Calculated properties

According to r²SCAN+rVV10, a WSe2 stack of 6 layers with layer stacking AbA BcB CaC AbA CaC AbA, sites lettered from the bottom (stacking listed bottom to top, anions in uppercase) (remark: not checked against measurements) has a VB edge position at Γ relative to E_vac on the upper side of -5.086 eV, a layer 1 character of the valence-band maximum (bottom layer = 1) of 1 %, a layer 2 character of the valence-band maximum (bottom layer = 1) of 6 %, a layer 3 character of the valence-band maximum (bottom layer = 1) of 24 %, a layer 4 character of the valence-band maximum (bottom layer = 1) of 40 % and a layer 5 character of the valence-band maximum (bottom layer = 1) of 24 %. According to LAK on r²SCAN geometries, an In atom (bonded to 6 O; 3.63 Å from the defect) at interstitial H (charge -1; as H on metal; nearest metals In at 1.9 Å, In at 2.0 Å, Ga at 3.2 Å, Ga at 3.2 Å and In at 3.5 Å) in non-crystalline In-Ga oxide of metal composition In:Ga = 1:2 (remark: such values missed their lab check, which had only other elements; a learned potential made the glass; usually not the lowest form at this charge; includes a lasting rearrangement of the glass) has a nuclear quadrupole interaction constant C_Q(¹¹⁵In) of -165 MHz. At the LAK on r²SCAN geometries level, an In atom (bonded to 6 O at 2.01 to 2.38 Å) in amorphous In-Ga oxide (In:Ga = 3:1) (defect-free, quenched sample 5) (remark: such values missed their lab check, which had only other elements; a learned potential made the glass) shows a nuclear quadrupole interaction constant C_Q(¹¹⁵In) of -325 MHz. According to r²SCAN ΔSCF, an aluminum–hafnium defect pair (Al_Ga–Hf_Ga) in β-Ga2O3 (charge +1, on the Ga site with 6 O at 1.94 to 2.07 Å, atom: O with 1 Ga at 1.86 Å, 1 Al at 1.92 Å and 1 Hf at 2.02 Å, 1.9 Å from the defect) (remark: such values missed their lab check) has an O 1s XPS chemical shift vs. the equivalent site in the defect-free crystal of 0.70 eV, a ΔE_B(O 1s) relative to the perfect-crystal O site average of 0.48 eV, an initial-state contribution to the O 1s core-level shift relative to the same site in the perfect crystal of 0.55 eV and a screening contribution to the O 1s binding-energy shift with respect to the corresponding site in the pristine crystal of 0.15 eV. At the r²SCAN+rVV10//rev-vdW-DF2 level, the reaction BHOC(CH3)(CHC(CH3)(O))* → acac* + BH* on Ir(100) (acac: acetylacetonate) (remark: the same calculation in rev-vdW-DF2 missed its lab check) shows an activation energy from the adsorbed reactant of 0.70 eV. According to HISS + one-dimensional multiphonon theory with HSE06 coupling, a carbon–hafnium defect pair (C_Si–Hf_Si) in beta-Si3N4 (total magnetic moment 0 μB for q = -2 and 1 μB for q = -3) (remark: it has rearranged away from the named sites; the repulsion is overstated; such values missed their lab check badly, and real capture can be far faster) has a direct non-radiative multiphonon capture cross-section for electrons at room temperature, defect initially in charge state -2 of 1.9e-20 cm². At the LAK on r²SCAN geometries level, an O atom (bonded to 4 Zn; 2.62 Å from the defect) at interstitial H (charge -1; as H on metal; nearest metals Zn at 1.6 Å, In at 1.9 Å, Zn at 2.2 Å, Zn at 3.1 Å and In at 3.2 Å) in amorphous In-Zn oxide (In:Zn = 1:5) (remark: such values missed their lab check; a learned potential made the glass; usually not the lowest form at this charge; includes a lasting rearrangement of the glass; the sign means little, as η is near 1) shows an oxygen-17 quadrupolar coupling C_Q of -2.34 MHz. At the RPBE//rev-vdW-DF2 level, Al/Ru-terminated RuAl(110) with adsorbed CH3CO (remark: the same calculation in rev-vdW-DF2 missed its lab check) shows an E_f [CH4(g)/H2O(g)/H2(g) reference] of 2.11 eV. At the RPBE//rev-vdW-DF2 level, the reaction Rh(C2H4)2(Cp)* → Rh(cyclo[CCHCHCHCH])(C2H4)2* + H* on Rh(211) precovered with 7.9 O per nm² (1.78 nm² cell) (remark: the barrier may be too high, as the path starts above the reactants' lowest state; the clean surface was searched harder than the layer; the clean surface's value is doubtful) shows a TS energy shift, covered minus clean surface, gas-referenced of 2.97 eV. At the r²SCAN level, an O atom (bonded to 3 In and 1 Zn; 3.02 Å from the defect) at an O vacancy holding one H (charge -1; as H on metal; the missing O was bonded to 3 In; nearest metals In at 1.8 Å, In at 2.1 Å, In at 2.4 Å, In at 3.4 Å and In at 3.6 Å) in non-crystalline In-Zn oxide of metal composition In:Zn = 5:1 (remark: such values missed their lab check; a learned potential made the glass; it may ionize in a larger cell; metals trap two of the electrons, and in HSE06 such forms are almost never as stable as charge +1) shows an oxygen-17 quadrupolar coupling C_Q of 1.16 MHz and an electric field gradient asymmetry parameter of 0.84. At the rev-vdW-DF2 level, SiBrN(CH3)2* on Si-terminated Mo5Si3(110) shows a net Bader charge of the adsorbate of -0.11 e, a work-function difference between the surface with and without the adsorbate, one adsorbate per 1.01 nm² of -0.28 eV and a highest unscaled harmonic adsorbate frequency ω_max of 3037 cm^-1. At the r²SCAN+rVV10 level, a single Sb adatom on the bare Ti termination of TiN(111) (remark: not checked against measurements; the slab's magnetism may be an artefact) shows an E_ads (vs. isolated atom, negative = bound) of -4.831 eV. According to r²SCAN on HSE06 geometries, a nitrogen–lithium defect pair (N_O–Li_i) in wurtzite ZnO (charge +1, spin 1/2, about Cs symmetry, nucleus: N with 4 Zn at 1.96 to 2.18 Å, part of the defect and with the most spin) has a ¹⁴N NQCC of 5.09 MHz and a net spin within the atom's Voronoi cell of 0.665 electrons. According to LAK on r²SCAN geometries, an O atom (bonded to 4 In; 3.11 Å from the defect) at interstitial H (charge -1; as H on metal; nearest metals In at 1.8 Å, Ga at 2.5 Å, Ga at 2.8 Å, Ga at 2.9 Å and Ga at 3.0 Å) in non-crystalline In-Ga oxide of metal composition In:Ga = 2:1 (remark: such values missed their lab check; a learned potential made the glass; usually not the lowest form at this charge; includes a lasting rearrangement of the glass) has an oxygen-17 quadrupolar coupling C_Q of 1.52 MHz. At the r²SCAN level, an O atom (bonded to 2 Ga and 2 Zn; to 1 Ga and 2 Zn without the defect; 3.35 Å from the defect) at interstitial H (charge +1; as a hydroxyl; nearest metals Ga at 2.4 Å, Zn at 2.4 Å, Ga at 2.7 Å, Ga at 2.7 Å and Zn at 2.9 Å) in non-crystalline Ga-Zn oxide of metal composition Ga:Zn = 1:1 (remark: such values missed their lab check; a learned potential made the glass; includes a lasting rearrangement of the glass) shows an oxygen-17 quadrupolar coupling C_Q of -3.36 MHz and an electric field gradient asymmetry parameter of 0.40. According to BEEF-vdW + harmonic transition-state theory on rescaled rev-vdW-DF2 geometries and vibrations, inward diffusion of N at the Si-terminated tetragonal WSi2(112) surface (the most weakly bound atom of an adsorbed layer of 4.8 N atoms/nm² (4 per cell), with the others left on the surface, from its most stable site on the surface to that up to 2.15 Å deep) (remark: not checked against measurements; the saddle leads to a state with a displaced host atom) has a lg(k/s⁻¹) at 200 °C of -7.6, a lg(k/s⁻¹) at 300 °C of -4.0 and a lg(k/s⁻¹) at 400 °C of -1.5. At the PBE0-D3(BJ)//ωB97X-D3(BJ) level, the gas-phase dissociative electron attachment e⁻ + NbCl4(OSiMe3) → NbCl3(OSiMe3) + Cl⁻ (remark: not checked against measurements) shows a thermodynamic threshold energy at 0 K of -0.31 eV. At the r²SCAN+rVV10 with HSE06 band edges level, Er on Pb's site in clausthalite (PbSe) (remark: a further charge may be stable; this method missed its lab check) shows a most positive thermodynamically stable charge state of 1 e and a lowest stable net charge of 0.00 e. At the r²SCAN+rVV10 level, the reaction PHC(CH3)3* → PH* + H* + CH2C(CH3)2(g) (β-hydride elimination; the group's β H atom goes to a surface Sb atom that is three or more bonds from its site) at two bonded surface atoms (Ga-PHC(CH3)3 and Sb-H) on GaSb (110) surface, otherwise clean (1.58 nm² slab cell) shows a ZPE correction to E_a (initial state of the path as reference) of -0.25 eV and a zero-point correction to ΔE_rxn, to the separated products of -0.24 eV. According to HISS, a zinc–vacancy defect pair (Zn_In–V_In) in bixbyite In2O3 (#206) (In sites with 6 O ligands, mean bond length 2.18 Å, and 6 O ligands, mean bond length 2.19 Å, net spin moment 2 μB when the charge is 0 and 1 μB when it is -1) (remark: a lower electronic state was found; the host also self-traps holes; such values missed their lab check) has a vertical emission energy for radiative hole capture at charge state -1 of 0.34 eV. According to HSE06 ΔSCF on r²SCAN geometries, a Ga atom (with a share of the trapped electrons; neighbours O at 1.94, 2.01 and 2.07 Å; nearest metal Zn at 2.46 Å; 1.85 Å from the defect) at an O vacancy holding one H (charge -1; as H on metal; the missing O was bonded to 1 In, 1 Ga and 1 Zn; nearest metals Zn at 1.7 Å, Ga at 1.9 Å, In at 2.6 Å, Ga at 3.0 Å and Ga at 3.4 Å) in amorphous indium gallium zinc oxide with an atomic ratio of In:Ga:Zn = 1:2:1 (remark: not checked against measurements; a learned potential made the glass; it may ionize in a larger cell; metals trap two of the electrons, and in HSE06 such forms are almost never as stable as charge +1; without the cell's charged background, about 0.2 eV higher per unit of positive charge) has a Ga 2p core-level binding energy shift relative to the Ga average in the defect-free film of -0.77 eV. At the r²SCAN level, the (100) surface of TaN (Fm-3m) (15.4 Å slab, with a stepped cut in a cell of 3.11 × 6.22 Å, on one of the slab's two faces, for the N atom 2.00 Å below the outermost atom) (remark: in r2SCAN the structure is unstable, or nearly so, even before it's strained; may depend on the slab's thickness; r2SCAN probably overstates the clean faces' magnetism; the clean faces are a reconstruction, which may need heat to form; the slab has begun to turn into another phase) shows a Bader effective charge Q of -1.65 e and a nearest N–Ta separation of 2 Å. According to rev-vdW-DF2, solid La(C5Me5)2(C5HMe4) (C5HMe4 has SMILES Cc1c(C)c(C)[cH-]c1C) (molecular solid, P-1, 4 f.u. per primitive cell, assumed isostructural with the dysprosium analogue) (remark: this method missed its lab check on differences between like compounds; this functional's sublimation energies depend on the pseudopotentials) has a static energy of sublimation ΔE_sub, phonons and molecular vibrations excluded of 147.9 kJ mol⁻¹, an enthalpy of sublimation at 298 K, estimated as the static sublimation energy minus 2RT of 142.9 kJ mol⁻¹, a negative of the intermolecular contribution to the lattice energy (−U_inter) of 164.6 kJ mol⁻¹ and an intramolecular energy change on going from the crystal conformation to the relaxed gas-phase conformation of -16.7 kJ mol⁻¹. According to r²SCAN, Mo-doped In2O3 (Ia-3, 9.5×10²⁰ cm⁻³, 3.12% of In sites substituted) (periodic array of neutral dopants, site beside 6 O, at the undoped r2SCAN lattice, second-lowest competing form, site symmetry -3) (remark: not checked against measurements) has a relative energy with respect to the preferred configuration with site symmetry -3 of 1.25 eV, a ⟨d_NN⟩ around Mo of 2.039 Å and a displacement of the Mo atom from its ideal lattice site of 0.00 Å.